First-principles data

* gallium zinc oxide (amorphous, 2 Ga per 1 Zn), Zn atom (bonded to 5 O at 1.94 to 2.50 Å), defect-free quenched configuration #5: HSE06 on r2SCAN geometries (remark: such values missed their lab check; a learned potential made the glass) quadrupole coupling C_Q of ⁶⁷Zn 25.5 MHz